* 4H-silicon carbide (space group P63mc), P_Si–O_i complex, 4H polytype, charge 0, spin 1/2, on the hexagonal site of Si, about Cs symmetry, nucleus: C with 1 P at 1.83 Å and 3 Si at 1.84 to 1.90 Å, 1.83 Å from the atom with the most spin: HSE06 (remark: this charge is never the stable one) isotropic ¹³C hyperfine coupling a 65.8 MHz, axial ¹³C hyperfine coupling b (A∥ = a + 2b) 5.94 MHz, net spin on the atom (in its Voronoi cell) 0.072 electrons, net s spin on the atom (in its PAW sphere) 0.010 electrons, net p spin on the atom (in its PAW sphere) 0.029 electrons